First-principles data

GGA-PBE predicts that Mo$_3$Mn$_2$NiB (Fd-3m) has a calculated band gap on the k-point mesh, which may exceed the true gap (0 if below 0.1 eV) of 0.00 eV.
r²SCAN gives Tl2CoFeF7 (Imma) a calculated band gap on the k-point mesh, which may exceed the true gap (0 if below 0.1 eV) of 0.71 eV.